Simulation summary

- D019 Fe₃Ge, Al dopant on a Fe site, 1 in every 18 substituted: r²SCAN DOS within ~0.4 eV of EF 0.566 states/eV per atom, spin polarisation near the Fermi level -24.27 %, total magnetization of the cell 40.33 μ_B, highest spin magnetic moment among all atomic sites 2.560 μ_B
- MoRuGe4 (space group P21/m), (100) surface, 12.6 Å film: PBEsol DOS within ~0.2 eV of EF 0.496 states/eV per atom
- Zr₄Cu₃AuIn₄ (space group P4̄3m, No. 215): HSE06 calculated Eg 0.00 eV
- CaMg2CdSe4 (space group I4/mmm): r²SCAN calculated Eg 1.66 eV
- Ti₂ZrMoSe₈ (space group C2/m, No. 12), nanosheet, thickness 1 layer: rVV10 electron work function 5.40 eV
- SrCu₂B₂O₆ (space group I4/mcm, No. 140), neutral F interstitial defect, supercell of 44 atoms: HSE06 (remark: not the ground state; doubtful) calculated maximum bandgap in the neighbourhood of the Fermi energy 1.612 eV
- VMnGa (space group I4mm, No. 107): LDA DOS within ~0.4 eV of EF 0.849 states/eV per atom
- Y₂Pt₃AuAl₄ (space group P4̄m2, No. 115), neutral Al monovacancy (site 1 of 3), 30-atom cell, chemical potentials of the pure elements: r²SCAN defect formation energy 2.59 eV
- PbSn₅Se₆ (space group C2/m, No. 12), neutral F interstitial defect, 36-atom cell, chemical potentials of the pure elements: r²SCAN (remark: doubtful: the cells may differ in a second way, such as a distortion that only some of them made, so their differences needn't come from the stated change) defect formation energy -2.63 eV
- RaSr₂NiO₅ (space group Immm, No. 71): HSE06 highest spin magnetic moment among all atomic sites 0.013 μ_B
- Co₅Pd₃ (space group R3m, No. 160), (112̄0) facet, film thickness 5.2 Å: PBEsol total magnetic moment per atom 1.26 μB/atom
- BeCN₂ (space group I4̄2d, No. 122), (110) facet, film thickness 13.6 Å: r²SCAN E_vac − E_CBM 2.09 eV
- TaRu2Ge, (100) film, about 8 Å thick (on the ordered crystal's own axes): HSE12 calculated Eg 0.00 eV
- Sr₄CaO₅ (space group I4/m, No. 87): rigid-ion Morse (force field) C44 30.85 GPa, Poisson's ratio (Hill) 0.268, vL (polycrystal) 5.446 km/s, polycrystalline shear wave velocity 3.064 km/s, Debye temperature (elastic) 400.2 K
- Mo₂SiGe₃ (space group Cm, No. 8): MACE-MPA-0 (machine-learned potential) volume 15.1 Å³/atom
- Rh₅Al (space group Cmmm, No. 65), (100) facet, film thickness 11.3 Å: r²SCAN electron work function 4.91 eV
- Nb₉SeS₈ (space group R3m, No. 160), far configuration: MS2 DOS within ~0.4 eV of EF 0.605 states/eV per atom
- Sc₅Ge₃ (space group P6₃/mcm, No. 193), Na dopant on a Sc site (15-fold site), 1 in every 20 substituted: PBEsol DOS within ~0.4 eV of EF 0.678 states/eV per atom
- Ba3Mg2As4 (space group C2/m): vdW-DF3-opt2 calculated Eg 0.00 eV
- Ag2Cu3NiSn2 (space group Pm): PBEsol DOS within ~0.4 eV of EF 0.369 states/eV per atom
- Ca3N2 (space group C2/m), (100) surface, 4.9 Å film: r2SCAN+rVV10 ionisation energy 2.63 eV
- alpha-quartz germanium oxide (space group P3₁21, No. 152), Cd dopant on a Ge site, 1 in every 9 substituted: PBEsol total magnetization of the cell 2 μ_B, highest spin magnetic moment among all atomic sites 0.463 μ_B
- MnZnSnSe4 (space group Imma), Cu substituting for Zn, 1 in 4: LDA DOS within ~0.4 eV of EF 0.336 states/eV per atom, spin polarisation near the Fermi level 41.60 %, total magnetization of the cell 17.29 μ_B, highest spin magnetic moment among all atomic sites 4.382 μ_B
- SnGeTe₂ (space group Cm, No. 8), (010) facet, film thickness 8.6 Å: HISS E_vac − E_CBM 3.93 eV